{"compound": "HfPd5P", "space_group": "No. 123", "method": "r2SCAN", "nearest neighbours (Pd–P) [Å]": 2.45, "nearest neighbours (Hf–Pd) [Å]": 2.81}
{"compound": "Na3LaNp2Te6", "space_group": "No. 12", "system": "237Np Mössbauer resonance", "method": "r2SCAN+rVV10", "isomer shift against NpAl2 (Np) [mm/s]": 24}
{"compound": "C18H10F2N2O", "space_group": "P-1", "method": "r2SCAN + spin-orbit coupling", "valence spin splitting [meV]": 0.00, "valence spin splitting coefficient α [eV Å]": 0.00, "conduction spin splitting [meV]": 0.00, "conduction spin splitting coefficient α [eV Å]": 0.00}
{"compound": "Ga6Sn", "space_group": "P4/nbm", "method": "r2SCAN", "states at the Fermi level [per eV per atom]": 0.34}
{"compound": "Cs2UI2Cl4", "space_group": "No. 139", "method": "r2SCAN+U", "mean Bader charge (Cs) [e]": 0.88, "mean Bader charge (U) [e]": 2.30, "mean Bader charge (I) [e]": -0.64, "mean Bader charge (Cl) [e]": -0.70}
{"compound": "GdLu(PO4)2", "space_group": "No. 119", "method": "r2SCAN", "calculated least direct gap [eV]": 5.37}
{"compound": "Ta3Co3C", "space_group": "No. 227", "method": "r2SCAN", "electrons per atom (filled shells, Ta 5d)": 4.0, "band centre from the Fermi level (filled shells, Ta 5d) [eV]": -3.05, "electrons per atom (filled shells, Co 3d)": 7.7, "band centre from the Fermi level (filled shells, Co 3d) [eV]": -2.64, "electrons per atom (filled shells, C 2p)": 3.3, "band centre from the Fermi level (filled shells, C 2p) [eV]": -4.94}
{"compound": "ZrMn3", "space_group": "No. 166", "method": "r2SCAN", "mean Bader charge (Zr) [e]": 1.28, "mean Bader charge (Mn) [e]": -0.43}
{"compound": "TaNb14Pt", "space_group": "Cmmm", "method": "r2SCAN", "permittivity at 633 nm (ε1)": -9.9, "permittivity at 633 nm (ε2)": 24}
{"compound": "Ca4RhAu", "space_group": "No. 123", "method": "r2SCAN", "interband ε2 (3 eV)": 5.3, "interband ε2 (5 eV)": 3.7}
{"compound": "PdPt2Ag4", "space_group": "No. 166", "method": "r2SCAN", "formation energy [eV/atom]": 0.0}
{"compound": "Y10Al3Bi3", "space_group": "No. 189", "method": "r2SCAN", "states at the Fermi level [per eV per atom]": 0.57}